First-principles data

compound & symmetry & case & functional & calculated Eg (direct) [eV] \\
\hline
TaNbO5 & Pm & -1.5% uniaxial strain along [100] & PBE0 & 4.316 \\
Sn2OF2 & C2/m & - & r2SCAN+rVV10 & 2.801 \\
Ge2Sc2Te5 & P-3m1 & +0.75% uniaxial strain along [0001] & B3LYP & 1.575 \\
Pb4S2SeTe & Pmm2 & at 2 GPa & PBE0@PBE & 1.164 \\
PbB2GeO6 & R-3 & +3% biaxial strain in the (0001) plane & HSE06@PBE & 5.378 \\
InAl5As6 & P3m1 & +3.6% shear strain between [1-100] and [11-20] & HSE06@PBE & 1.677 \\
Al4GeO8 & C2/m & - & HSE06 & 5.996 \\
InScO3 & C2/m & - & mBJ & 4.914 \\